First-principles data

crystal, system, functional, "E_a(H2S(g) dissociative adsorption, MLIP//MLIP) [eV]", activation energy for H2S* dissociation (ML potential energies and geometries) [eV]
L12 Pt3Pb, (111) surface, "PET-MAD (on structures that it relaxed, not DFT)", 0.00, 0.03